At the HSE06//r²SCAN+rVV10 level, the reaction HF(g) → HF(surface, split or whole) on fluorinated monoclinic HfO2(001) with a bridging F density of 7.6 nm⁻², after HF adsorption at 7.6 nm⁻² (simulation cell with a 1.05 nm² cross-section parallel to the surface) (remark: not checked against measurements; a rebuilt layer, which a real surface needn't reach; the starting surface has a lower form) shows a mean energy of reaction for building up this coverage from zero of -1.17 eV and a mean differential reaction energy over the coverage step from 5.7 per nm² to this coverage of -0.91 eV.
At the r2SCAN level, F interstitial in amorphous In-Zn-O (In:Zn = 2:1) (site where it relaxes to a fluoride ion in charge state -1, d(F–Zn) = 2.07, 2.49 Å, d(F–In) = 2.12 Å, EF = E_CBM, μ_F = ½E(F2)) (remark: a learned potential made the glass; not checked against measurements; one site in one model; includes a lasting rearrangement of the glass) shows a formation energy at charge -1 of -3.23 eV.
According to rev-vdW-DF2, an ordered monolayer of the sulfonic acid C18H38O3S (R-SO3H → RSO3* + H*, R = octadecyl, H* on a surface anion) on pristine α-Al2O3(1-102) (remark: not checked against measurements; a small difference, which magnifies errors) has an energy change per molecule added on taking the packing density from 2.74 to 4.11 per nm² (negative if energy is released) of -4.9 eV.
At the r²SCAN+rVV10//rev-vdW-DF2 level, SiH3SiH2 on Ru/Si-terminated RuSi(110) (CsCl type) with 12.3 O/nm² precoverage (0.97 nm² of surface per periodic cell) (remark: the same calculation in rev-vdW-DF2 missed its lab check on clean surfaces; the surface itself rearranges; the layer rearranges into a lower form than its reference; the search may have missed a lower arrangement of the layer; may include a further rebuilding of the surface) shows a formation energy referenced to gas-phase SiH4 and H2 of -0.36 eV.
According to r2SCAN, a substrate-free layer, 0.7 nm thick, parallel to the (0001) plane of Ti (P63/mmc, No. 194) (3-atomic-layer film with current flowing along [1-100] at 300 K) (remark: not checked against measurements; magnetic here, unlike the bulk, perhaps spuriously; functionals differ widely on its moments) has a G_ball/W of 7.02 G₀/nm, a Sharvin conductance per unit area of 0.782 ×10¹⁵ S/m², a ratio of ballistic conductance per cross-sectional area to that of the bulk of 1.31, a relative conductivity σ/σ_bulk (constant-τ approximation, same τ for both) of 1.09 and a majority-spin ballistic conductance fraction G_maj/(G_maj + G_min) of 70 %.
According to r2SCAN, Ir diffusion along the coincidence interface of Rh(111) with Al-terminated α-Al2O3(0001) (domain-matched at 3:1 surface unit cells, 30° twist, Al2O3 carrying strains of -2.2% and -2.2%) (remark: this method missed its lab check; an idealized interface; the cell's two interfaces act on each other across the thin layer) has a migration barrier of the Ir_Rh–V_Rh complex in the [-101] direction of 2.31 eV and a migration barrier of the Ir_Rh–V_Rh complex in the [1-21] direction of 2.31 eV.
At the HSE06 level, oxygen vacancy (V_O) close to the interface between amorphous La2O3 and amorphous HfO2 (z = 4.5 Å into a-La2O3 (z = 0 at interface 2), bonding neighbors: 4 La) (remark: one site in one model; the glass itself may hold the carrier; this method missed its lab check) shows an Et − Ev (+1/0), a-La2O3 of 4.04 eV, a conduction band minimum of amorphous La2O3 minus the (+1/0) charge transition level of 0.69 eV, an Et − Ev (+1/0), a-HfO2 of 4.75 eV and a conduction band minimum of amorphous HfO2 minus the (+1/0) charge transition level of 0.80 eV.
According to HSE06-D3(BJ)//r²SCAN+rVV10 with a CCSD(T) cluster correction, the etch step (*O)2SiCl2 + HCl(g) + H2O(g) → (*O)SiCl3 + *OH + H2O(g) (HCl breaking the Si-O back bond, with H2O as the proton's relay; once the site has reacted with 1 HCl) on α-cristobalite SiO2(101) surface with 4.9 single silanols/nm² (computational cell spanning 1.63 nm² in the surface plane) (remark: not checked against measurements) has an energy of the separated products relative to the separated reactants of 0.72 eV and an E(adsorbed products) − E(separated reactants) of 0.16 eV.
At the LDA level, polar orthorhombic Hf0.5Zr0.5O2 (space group 29) with cation-site Zn at 3.12% and compensating O vacancies on 1.56% of the O sublattice (Zr16Hf15ZnO63 SQS supercell, one configuration, matched to the polar phase's (111) plane at -2% biaxial strain, own lowest-energy orientation) (remark: not checked against measurements) shows a min(apc, bpc, cpc) of 4.968 Å, an intermediate pseudocubic lattice parameter of 4.994 Å and a longest cell edge in the pseudocubic setting of 5.149 Å.
At the harmonic transition-state theory on r²SCAN+rVV10//rev-vdW-DF2 level, the formation of NiCl* and Cl* from NiCl2* on the Ni/Si-terminated NiSi(111) slab with CH3 preadsorbed at a surface density of 5.2 nm⁻² (1.16 nm² of surface per periodic cell) (remark: the same calculation in rev-vdW-DF2 missed its lab check on clean surfaces' barriers; the barrier may be too high, as the path starts above the reactants' lowest state; the layer rearranges into a higher form than its reference, and a lower one may exist) shows a log10 of the reverse rate coefficient in s⁻¹ per surface site at 300 °C, for unit coverages of the reacting species of 4.1 and a log10 γ (reaction probability per gas-phase collision with the surface, no blocking by the layer, 300 °C) of 0.0.
At the ωB97M-V/C-PCM//B3LYP-D4 level, aqueous-phase silicon–nitrogen bond scission by two HF in silicon nitride modeled as the Si(NHSiH3)(NH2)2-NH2 cluster (3 extra explicit H2O, [preassociated etchant] = 1 M, associative mechanism) (remark: this method missed its lab check) shows a TS3 free energy relative to the reactants at infinite separation (Si-O bond-forming step with H transfer, T = 25 °C) of -24.7 kJ/mol, a Gibbs free energy of the fourth intermediate (adduct) relative to the separated reactants at 25 °C of -57.5 kJ/mol, a ΔG(INT5, adduct) at 25 °C relative to separated reactants of -46.5 kJ/mol, a Gibbs free energy change at 25 °C from the separated reactants to transition state 4 (H-transfer step) of -46.7 kJ/mol, a Gibbs free energy change ΔG from the free reactants to the 6th intermediate (adduct) at 25 °C of -103.1 kJ/mol and a relative Gibbs energy of transition state 5 (Si–N scission, 25 °C, separated reactants = 0) of -72.5 kJ/mol.
At the LAK on r²SCAN geometries level, a Ga atom (bonded to 5 O; 2.18 Å from the defect) at an O vacancy holding one H (charge +1; as H on metal; the missing O was bonded to 2 Ga and 1 Zn; nearest metals Ga at 1.8 Å, Ga at 2.2 Å, Zn at 2.4 Å, Ga at 2.9 Å and Ga at 3.1 Å) in amorphous Ga-Zn-O with Ga:Zn = 5:1 (remark: such values missed their lab check; a learned potential made the glass) shows a C_Q(⁷¹Ga) of 25.2 MHz.
According to LAK on r²SCAN geometries, Tl-substituted diamond (Fd-3m, Tl/(Tl+C) = 1.56%, Tl content 2.8×10²¹ cm⁻³) (periodically repeated neutral dopants, lattice constants fixed at the undoped r2SCAN values, no SOC) (remark: not checked against measurements) has a ΔE on doping (lowest sublevel of the split CB edge, majority spin) of -0.001 eV, a spectral weight carried by the lowest component of the split majority-spin conduction band edge of 56 %, an energy shift upon doping of the second-lowest majority-spin level of the split conduction band minimum of 0.050 eV and a SW of the second-lowest conduction-band-edge sublevel, majority spin of 30 %.
At the LDA level, wurtzite AlN with Be on 8.33% of the cation sites and Ti on 8.33% of the cation sites (stress-free, one quasi-random Al40Be4Ti4N48 cell, uniform polarization reversal through the layered hexagonal structure) (remark: the same calculation in r2SCAN+rVV10 missed its lab check; real films switch at far lower fields) shows an intrinsic Ec from the steepest slope of the path (forward) of 17.9 MV/cm and an Ec (intrinsic, max. path slope, backward) of 17.7 MV/cm.
At the binary-encounter-Bethe (BEB) theory on G0W0 levels//ωB97X-D3(BJ) level, gaseous TaF4(OH) (name: tetrafluoro(hydroxo)tantalum) (remark: not checked against measurements) shows a Maxwellian EII rate coefficient at kT_e = 2 eV of 3.1e-17 m³/s, a Maxwellian EII rate coefficient at kT_e = 3 eV of 5.1e-16 m³/s, a Maxwellian EII rate coefficient at kT_e = 5 eV of 5.8e-15 m³/s and a Maxwellian EII rate coefficient at kT_e = 10 eV of 4.5e-14 m³/s.
At the HSE06 level, a nearest-neighbor F(O)–P(Si) pair in zircon (ZrSiO4) (charge +1, spin 1/2, about Cs symmetry, nucleus: O with 1 Si at 1.65 Å and 2 Zr at 2.18 to 2.25 Å, 2.57 Å from the atom with the most spin) (remark: this charge is never the stable one) shows a ¹⁷O A_iso of -35.6 MHz, a ¹⁷O anisotropic hfi parameter (A∥ − a)/2 of -9.95 MHz, a ¹⁷O CQ of 3.09 MHz, an asymmetry of the EFG tensor of 0.87, a N↑ − N↓ in the atom's Voronoi cell of 0.066 electrons and an atomic s spin population ρs (PAW sphere) of 0.004 electrons.